First-principles data

r2SCAN run on Mg9In2Sn [P4/mmm] finished: states at the Fermi level per eV per atom of its element (In 5s) = 0.064, states at the Fermi level per eV per atom of its element (In 5p) = 0.72, states at the Fermi level per eV per atom of its element (Sn 5s) = 0.051, states at the Fermi level per eV per atom of its element (Sn 5p) = 0.47
r2SCAN run on Ba8PdAu2N [Cmmm] finished: permittivity at 633 nm (ε1) = -2.9, permittivity at 633 nm (ε2) = 7.5
HSE06 run on C8H12Br4Se [P-1] finished: calculated band gap = 3.37 eV
HSE06 run on RhRuF6 [P312] finished: sizes of the largest moments within atomic spheres (Ru) = 0.66 μB
r2SCAN run on La5Ga2Al [I4/mcm] finished: mean Bader basin volume (La) = 28.9 Å³, mean Bader basin volume (Ga) = 31.0 Å³, mean Bader basin volume (Al) = 37.6 Å³
r2SCAN run on Mg3RhAl3Si2 [P-62m] finished: reflectance (450 nm) = 50 %, reflectance (550 nm) = 54 %, reflectance (633 nm) = 55 %, reflectance (650 nm) = 54 %
r2SCAN run on Sc3Au2In3 [P-62m] finished: field gradient Vzz (Sc) = 2.50 ×10²¹ V/m², field gradient's asymmetry (Sc) = 0.74, quadrupole coupling size (Sc) = 13.3 MHz, highest NQR line (Sc) = 2.69 MHz, field gradient Vzz (In) = -8.14 ×10²¹ V/m², field gradient's asymmetry (In) = 0.14
HSE06 run on Ba2CaCuMn2F14 [C2/c] finished: sizes of the largest moments within atomic spheres (Mn) = 3.26 μB, sizes of the largest moments within atomic spheres (Cu) = 0.82 μB
r2SCAN run on In14SnSb [Amm2] finished: mean Bader basin volume (In) = 26.5 Å³, mean Bader basin volume (Sn) = 28.8 Å³, mean Bader basin volume (Sb) = 32.3 Å³
r2SCAN run on ZrTiCu2Sn4 [P4mm] finished: plasma frequency = 3.85 eV, rms Fermi velocity = 4.36 ×10⁵ m/s, resistivity times mean free path = 15.5 ×10⁻¹⁶ Ω m², lowest plasma frequency = 3.14 eV, highest plasma frequency = 4.16 eV, resistivity times mean free path along best axis = 13.8 ×10⁻¹⁶ Ω m²
r2SCAN run on Y4Au3Si [Pmm2] finished: colour CIELAB (L*) = 76, colour CIELAB (a*) = 0.00, colour CIELAB (b*) = 6, colour CIELAB (C*) = 6
r2SCAN run on Ca3YIn2 [Pmc21] finished: mean Bader basin volume (Ca) = 17.1 Å³, mean Bader basin volume (Y) = 23.1 Å³, mean Bader basin volume (In) = 55.5 Å³
r2SCAN run on ordered Hf0.5Ti1.5Fe [P4/mmm] finished: nearest neighbours (Ti–Fe) = 2.57 Å, nearest neighbours (Hf–Ti) = 3.01 Å
r2SCAN run on ZnTiSb2O6 [Pm] finished: mean Bader basin volume (Zn) = 10.0 Å³, mean Bader basin volume (Ti) = 7.6 Å³, mean Bader basin volume (Sb) = 19.3 Å³, mean Bader basin volume (O) = 13.9 Å³
r2SCAN+rVV10 run on Cs2Tl2TeSe2 [C2/m] finished: electron effective mass = 0.58 m_e
r2SCAN run on CuSb2 [Pnnm] finished: calculated band gap with spin-orbit coupling = 0.00 eV